[r²SCAN+rVV10] α-cristobalite SiO2(101) with 4.9 single silanols per nm², reaction O-AlMe(OiPr)* + O3 → O-Al(OiPr)(CH2-OOOH)* (oxidant's insertion; following O-H* + AlMe2(OiPr) → O-AlMe(OiPr)* + CH4; the grafted Al is bonded to one O and one OH of the surface), 1.63 nm² cell: length of the new C-O bond in the product = 1.49 Å, length of the new H-O bond in the product = 0.97 Å